First-principles data

When LaGe5 (Immm, orthorhombic) (+2.25% biaxial strain parallel to (100), zero out-of-plane strain) is calculated with PET-OMat-S (machine-learned potential), the energy relative to the unstrained cell is 9.320 meV/atom and the mean in-plane stress, positive in tension is 2.985 GPa.
When AuAg2 (C2/m, monoclinic) (biaxially strained by -1.5% in the (001) plane) is calculated with EAM (force field), the energy relative to the unstrained cell is 3.387 meV/atom and the mean in-plane stress, positive in tension is -2.231 GPa.
We ran DFT-LDA on rock salt zinc oxide (+1% [001] uniaxial strain) and found that its energy relative to the unstrained cell is 0.445 meV/atom and its uniaxial stress, positive in tension is 1.511 GPa.
We ran PET-OMAD-S (machine-learned potential) on ferroelectric orthorhombic hafnium oxide (biaxially strained by -1% in the (001) plane) and found that its energy relative to the unstrained cell is 3.313 meV/atom and its mean in-plane stress, positive in tension is -4.917 GPa.
When PtNi5 (P-6m2, hexagonal) (biaxially strained by +1.5% in the (0001) plane) is calculated with MEAM (force field), the energy relative to the unstrained cell is 6.464 meV/atom and the mean in-plane stress, positive in tension is 5.579 GPa.
When Ta2NbWRu2 (Cmmm, orthorhombic) (+1.5% [001] uniaxial strain) is calculated with PET-OMAD-S (machine-learned potential), the energy relative to the unstrained cell is 2.272 meV/atom and the uniaxial stress, positive in tension is 3.109 GPa.
We ran r2SCAN meta-GGA on MgB2GeO6 (R-3, rhombohedral) (biaxially strained by +1.5% in the (11-20) plane) and found that its energy relative to the unstrained cell is 4.173 meV/atom and its mean in-plane stress, positive in tension is 4.967 GPa.
When Ag2O3 (Fdd2) (+1.5% uniaxial strain along [001]) is calculated with SevenNet-l3i5+D3(BJ) (machine-learned potential), the energy relative to the unstrained cell is 0.379 meV/atom and the uniaxial stress, positive in tension is 0.578 GPa.
When Zn4InGaO7 (P63/mmc, hexagonal) (biaxially strained by +1.2% in the (0001) plane) is calculated with MACE-MPA-0 (machine-learned potential), the energy relative to the unstrained cell is 2.510 meV/atom and the mean in-plane stress, positive in tension is 2.655 GPa.
We ran HISS+SOC on Pb3CdTe4 (Pmmm, orthorhombic) (biaxially strained by +2% in the (001) plane) and found that its energy relative to the unstrained cell is 6.587 meV/atom and its mean in-plane stress, positive in tension is 1.593 GPa.
When Ca2Cu2PAs (P-6m2, hexagonal) (+1.6% [1-100] uniaxial strain) is calculated with BEEF-vdW, the energy relative to the unstrained cell is 2.024 meV/atom and the uniaxial stress, positive in tension is 2.143 GPa.
When As4Se3Te3 (Cm, monoclinic) (biaxially strained by -2% in the (100) plane) is calculated with rVV10, the energy relative to the unstrained cell is 6.015 meV/atom and the mean in-plane stress, positive in tension is -1.848 GPa.
When CuBC4N4 (copper(I) tetracyanoborate) (P-43m, cubic) (biaxially strained by -1.2% in the (111) plane) is calculated with r2SCAN+D3(BJ), the energy relative to the unstrained cell is 0.620 meV/atom and the mean in-plane stress, positive in tension is -0.513 GPa.
When IrIn2 (C2/m) (+4.5% biaxial strain in the (001) plane, other dimensions held) is calculated with MACE-MPA-0 (machine-learned potential), the energy relative to the unstrained cell is 43.55 meV/atom and the mean in-plane stress, positive in tension is 6.395 GPa.
When CaPb2SnTe4 (P4/mmm) (+2.4% biaxial strain in the (001) plane, other dimensions held) is calculated with DFT (PBEsol), the energy relative to the unstrained cell is 13.65 meV/atom and the mean in-plane stress, positive in tension is 2.611 GPa.
We ran PET-MAD-S 1.6 (machine-learned potential) on Mg3ZnO4 (Cmmm, orthorhombic) (biaxially strained by +2.4% in the (001) plane) and found that its energy relative to the unstrained cell is 11.88 meV/atom and its mean in-plane stress, positive in tension is 8.165 GPa.
When YSc2InN4 (Pmmm, orthorhombic) (biaxially strained by +2.25% in the (010) plane) is calculated with PET-OMat-S (machine-learned potential), the energy relative to the unstrained cell is 12.72 meV/atom and the mean in-plane stress, positive in tension is 6.716 GPa.
We ran r2SCAN meta-GGA on Ba2InO3F (P4/nmm, tetragonal) (biaxially strained by -2% in the (001) plane) and found that its energy relative to the unstrained cell is 7.545 meV/atom and its mean in-plane stress, positive in tension is -3.597 GPa.
When BiSeO (I4/mmm, tetragonal) (+2% [001] uniaxial strain) is calculated with DFT (PBEsol), the energy relative to the unstrained cell is 2.241 meV/atom and the uniaxial stress, positive in tension is 1.887 GPa.
We ran r2SCAN+D3(BJ)-ATM on In3AlNP3 (Cm, monoclinic) ([001]–[010] shear strain: +3.6%) and found that its energy relative to the unstrained cell is 3.610 meV/atom and its shear stress is 1.528 GPa.
When Zn3PI3 (Pm) (-1.2% uniaxial strain along [100]) is calculated with DFT (PBEsol), the energy relative to the unstrained cell is 0.802 meV/atom and the uniaxial stress, positive in tension is -0.746 GPa.
We ran TPSS on CaMn2P2 (P-3m1, trigonal) (+1.5% uniaxial deformation along [0001], cell otherwise fixed) (remark: doubtful) and found that its energy relative to the unstrained cell is 1.741 meV/atom and its uniaxial stress, positive in tension is 2.410 GPa.
When Be3Zn2SeTe4 (R3m, rhombohedral) (-2.25% [11-20] uniaxial strain) is calculated with DFT (PBEsol), the energy relative to the unstrained cell is 3.386 meV/atom and the uniaxial stress, positive in tension is -2.104 GPa.
We ran WC on alpha-lithium oxide (biaxially strained by -1.5% in the (110) plane) and found that its energy relative to the unstrained cell is 2.211 meV/atom and its mean in-plane stress, positive in tension is -2.989 GPa.
We ran DFT (PBEsol) on Ac4Se3STe2 (Cm) (+1% uniaxial strain along [010], other dimensions held) and found that its energy relative to the unstrained cell is 0.804 meV/atom and its uniaxial stress, positive in tension is 0.756 GPa.
When GaPOS3 (P1) (-2.4% uniaxial strain along [001]) is calculated with r2SCAN+rVV10, the energy relative to the unstrained cell is 1.116 meV/atom and the uniaxial stress, positive in tension is -0.719 GPa.
When CaMg5Se6 (C2/m, monoclinic) (biaxially strained by -0.5% in the (100) plane) is calculated with r2SCAN+rVV10, the energy relative to the unstrained cell is 0.458 meV/atom and the mean in-plane stress, positive in tension is -0.698 GPa.
When Cd3Zn3S2Se4 (P3m1) (+1.6% uniaxial strain along [1-100]) is calculated with DFT (PBEsol), the energy relative to the unstrained cell is 1.079 meV/atom and the uniaxial stress, positive in tension is 0.908 GPa.
When La2CrMoO8 (C2, monoclinic) (+3% uniaxial deformation along [001], cell otherwise fixed) is calculated with HSE06 hybrid DFT (remark: doubtful), the energy relative to the unstrained cell is 7.207 meV/atom and the uniaxial stress, positive in tension is 5.541 GPa.
We ran DFT-LDA on chalcopyrite silver gallium selenide (I-42d, tetragonal) (+2.4% [110] uniaxial strain) and found that its energy relative to the unstrained cell is 2.283 meV/atom and its uniaxial stress, positive in tension is 1.286 GPa.
When Al3NPAs (Imm2, orthorhombic) (biaxially strained by -1% in the (001) plane) is calculated with DFT (PBEsol), the energy relative to the unstrained cell is 1.541 meV/atom and the mean in-plane stress, positive in tension is -1.456 GPa.
We ran SevenNet-0 (machine-learned potential) on Ru2NiAl3 (P-3m1, trigonal) (biaxially strained by +4.5% in the (0001) plane) and found that its energy relative to the unstrained cell is 45.88 meV/atom and its mean in-plane stress, positive in tension is 12.45 GPa.